formula	symmetry	case	functional	remark	DOS within ~0.4 eV of EF [states/eV per atom]
MgWRh2	P4/mmm	Zr substituting for W, 1 in 8	N12	-	0.598
Bi3AuCa4	No. 123	Hg dopant on an Au site, 1 of 4 replaced	r²SCAN	-	0.318
HfZnLaAs3	No. 11	-	OFR2	-	0.130
ZnAgNiLa2	No. 11	Li dopant on an Ag site, dopant: Li, 25%	HISS	-	0.591
Rh5Sc2B2Ge	No. 127	Ti dopant on a Sc site, 1 of 8 replaced	PBEsol	-	0.311
Nb2W3Si3C8	P3m1	Ga substituting for Si (site 1 of 3), 8.33% Ga	MS-B86bl	-	0.428
WCoNi	C2	-	HSE06	-	0.513
ScHf2Pt2	P4/mbm	-	r²SCAN	-	0.864
Pd4LaSe2	No. 136	Te dopant on a Se site, 1 of 8 replaced	PBEsol	-	0.485
InPtZr6	No. 200	Hf dopant on a Zr site, 1 of 24 replaced	PBEsol	-	1.026
Nb2WMo	P4/mmm	neutral Mo-on-Nb antisite, 32-atom cell	PBEsol	-	0.620
SrCu2O3	P2/m	-	PBEsol	doubtful: it relaxed to a cell whose proportions differ from the given one's by over 8%	0.303